First-principles data

Q: What does B2GP-PLYP-D3(BJ)//ωB97X-D3(BJ) give for the gas-phase dissociative ionization e⁻ + In(allyl)Me → In(allyl)⁺ + CH3 + 2 e⁻ (remark: not checked against measurements)?
A: The thermochemical reaction threshold ΔE(0 K) is 7.57 eV.

Q: What does ωB97M-V//ωB97X-D3(BJ) give for electron-impact dissociative attachment of SiHFI gas forming SiHI and F⁻ (remark: not checked against measurements)?
A: The thermochemical reaction threshold ΔE(0 K) is 1.59 eV.